DFT results

Compound	Space group	Functional	Mean distance from Pt to its 6 nearest neighbours [Å]
Pt2GeO6	#12	r2SCAN+rVV10	2.017